BaSr2Al2Sb4 [C2/m, No. 12]
functional: r2SCAN+rVV10
elastic modulus c11: 68.0 GPa
elastic modulus c12: 19.4 GPa
elastic modulus c13: 11.5 GPa
elastic modulus c22: 67.5 GPa
elastic modulus c23: 27.2 GPa
elastic modulus c33: 62.3 GPa

ordered FeGa0.2Al0.8 [P4/mmm, No. 123]
functional: r2SCAN meta-GGA
elastic modulus c11: 354 GPa
elastic modulus c12: 5.2 GPa
elastic modulus c13: 82.0 GPa
elastic modulus c33: 229 GPa
elastic modulus c44: 93.2 GPa
elastic modulus c66: 29.9 GPa

LaMgIr [Pnma, No. 62]
functional: r2SCAN meta-GGA
elastic modulus c44: 33.9 GPa
elastic modulus c55: 27.8 GPa
elastic modulus c66: 31.5 GPa

Ba2SrZn3F12 [R-3m]
functional: r2SCAN meta-GGA
elastic modulus c11: 101 GPa
elastic modulus c12: 57.4 GPa
elastic modulus c13: 50.0 GPa
elastic modulus c33: 112 GPa
elastic modulus c44: 19.6 GPa
elastic modulus c14: 6.0 GPa

Ba2In3Sn [Cm, No. 8]
functional: r2SCAN meta-GGA
elastic modulus c44: 25.7 GPa
elastic modulus c55: 15.3 GPa
elastic modulus c66: 21.6 GPa
elastic modulus c15: -7.2 GPa
elastic modulus c25: 8.0 GPa
elastic modulus c35: -7.0 GPa

InGa2MoO6 [C2/c]
functional: r2SCAN+U
elastic modulus c44: 73.9 GPa
elastic modulus c55: 65.6 GPa
elastic modulus c66: 59.9 GPa
elastic modulus c15: -5.1 GPa
elastic modulus c25: 6.5 GPa
elastic modulus c35: -1.1 GPa

C5H11O6P [P-1, No. 2]
functional: r2SCAN+rVV10
elastic modulus c45: -0.7 GPa
elastic modulus c46: -2.0 GPa
elastic modulus c56: -0.3 GPa

SrAg2GeSe4 [I222, No. 23]
functional: r2SCAN+rVV10
elastic modulus c11: 100 GPa
elastic modulus c12: 45.3 GPa
elastic modulus c13: 35.0 GPa
elastic modulus c22: 53.1 GPa
elastic modulus c23: 30.5 GPa
elastic modulus c33: 52.1 GPa

Na2Tl2P2S6 [C2/m]
functional: r2SCAN+rVV10
elastic modulus c46: -0.1 GPa

SrZnGa [C2/m]
functional: r2SCAN meta-GGA
elastic modulus c44: 32.4 GPa
elastic modulus c55: 18.5 GPa
elastic modulus c66: 37.7 GPa
elastic modulus c15: 1.3 GPa
elastic modulus c25: 9.9 GPa
elastic modulus c35: -3.9 GPa

Pd4InSb12 [Im-3, No. 204]
functional: r2SCAN+rVV10
elastic modulus c11: 133 GPa
elastic modulus c12: 55.2 GPa
elastic modulus c44: 20.5 GPa

KHC4O4Cl2 [P1, No. 1]
functional: r2SCAN meta-GGA
elastic modulus c45: -0.8 GPa
elastic modulus c46: -6.1 GPa
elastic modulus c56: -1.1 GPa

Ru2Zn3Sn2 [Pnma]
functional: r2SCAN meta-GGA
elastic modulus c11: 248 GPa
elastic modulus c12: 81.1 GPa
elastic modulus c13: 76.5 GPa
elastic modulus c22: 220 GPa
elastic modulus c23: 98.0 GPa
elastic modulus c33: 201 GPa

Bi2MgRhO6 [P21/c, No. 14]
functional: r2SCAN meta-GGA
elastic modulus c11: 210 GPa
elastic modulus c12: 78.1 GPa
elastic modulus c13: 58.2 GPa
elastic modulus c22: 178 GPa
elastic modulus c23: 69.7 GPa
elastic modulus c33: 191 GPa

Fe2ScSnO6 [P1, No. 1]
functional: r2SCAN+U
elastic modulus c11: 318 GPa
elastic modulus c12: 159 GPa
elastic modulus c13: 131 GPa
elastic modulus c22: 299 GPa
elastic modulus c23: 124 GPa
elastic modulus c33: 256 GPa

CuMgP2O7 [P-1, No. 2]
functional: r2SCAN meta-GGA
elastic modulus c11: 212 GPa
elastic modulus c12: 58.9 GPa
elastic modulus c13: 31.4 GPa
elastic modulus c22: 230 GPa
elastic modulus c23: 22.5 GPa
elastic modulus c33: 84.3 GPa

FePt6Au [P4/mmm, No. 123]
functional: r2SCAN meta-GGA
elastic modulus c11: 302 GPa
elastic modulus c12: 220 GPa
elastic modulus c13: 205 GPa
elastic modulus c33: 303 GPa
elastic modulus c44: 76.8 GPa
elastic modulus c66: 97.9 GPa

CsCrP2O7 [P21/c]
functional: r2SCAN+U
elastic modulus c11: 111 GPa
elastic modulus c12: 44.5 GPa
elastic modulus c13: 32.9 GPa
elastic modulus c22: 133 GPa
elastic modulus c23: 25.8 GPa
elastic modulus c33: 169 GPa

MgIn [Pmma, No. 51]
functional: r2SCAN meta-GGA
elastic modulus c11: 64.0 GPa
elastic modulus c12: 32.4 GPa
elastic modulus c13: 36.4 GPa
elastic modulus c22: 66.6 GPa
elastic modulus c23: 36.1 GPa
elastic modulus c33: 70.0 GPa

ZrTe5 [Cm, No. 8]
functional: r2SCAN+rVV10
elastic modulus c46: 0.3 GPa

BaSb2 [P21/m, No. 11]
functional: r2SCAN+rVV10
elastic modulus c46: 4.7 GPa

CaNiO3 [P63/mmc]
functional: r2SCAN+U
remark: elastically unstable
elastic modulus c11: 206 GPa
elastic modulus c12: 71.5 GPa
elastic modulus c13: 50.1 GPa
elastic modulus c33: 294 GPa
elastic modulus c44: -47.7 GPa

SnIrS3 [P21/m, No. 11]
functional: r2SCAN+rVV10
elastic modulus c11: 126 GPa
elastic modulus c12: 41.3 GPa
elastic modulus c13: 22.5 GPa
elastic modulus c22: 171 GPa
elastic modulus c23: 25.1 GPa
elastic modulus c33: 48.1 GPa

Y3Pt4Si4 [Immm]
functional: r2SCAN meta-GGA
elastic modulus c44: 59.6 GPa
elastic modulus c55: 62.2 GPa
elastic modulus c66: 19.5 GPa

Y2RhIrSi2 [Pmc21]
functional: r2SCAN meta-GGA
elastic modulus c11: 250 GPa
elastic modulus c12: 119 GPa
elastic modulus c13: 76.2 GPa
elastic modulus c22: 176 GPa
elastic modulus c23: 105 GPa
elastic modulus c33: 247 GPa

Mn2Fe [C2/c, No. 15]
functional: r2SCAN meta-GGA
elastic modulus c46: 1.4 GPa

Ba4Cu3Si20 [Pm-3n]
functional: r2SCAN meta-GGA
elastic modulus c11: 131 GPa
elastic modulus c12: 55.2 GPa
elastic modulus c44: 49.4 GPa

Hf2Nb3Ge4 [Pnma]
functional: r2SCAN meta-GGA
elastic modulus c11: 302 GPa
elastic modulus c12: 97.0 GPa
elastic modulus c13: 96.1 GPa
elastic modulus c22: 304 GPa
elastic modulus c23: 118 GPa
elastic modulus c33: 295 GPa

ScNbO4 [I41/a, No. 88]
functional: r2SCAN meta-GGA
remark: elastically unstable
elastic modulus c16: 42.8 GPa

Ba3B2N4 [P212121, No. 19]
functional: r2SCAN meta-GGA
elastic modulus c11: 81.6 GPa
elastic modulus c12: 43.7 GPa
elastic modulus c13: 46.7 GPa
elastic modulus c22: 95.9 GPa
elastic modulus c23: 43.3 GPa
elastic modulus c33: 90.2 GPa

BaMoTeO5F2 [P21/c, No. 14]
functional: r2SCAN meta-GGA
elastic modulus c46: -0.2 GPa

CaNi2Zn10 [Fmmm]
functional: r2SCAN meta-GGA
elastic modulus c11: 168 GPa
elastic modulus c12: 56.3 GPa
elastic modulus c13: 60.5 GPa
elastic modulus c22: 129 GPa
elastic modulus c23: 89.6 GPa
elastic modulus c33: 138 GPa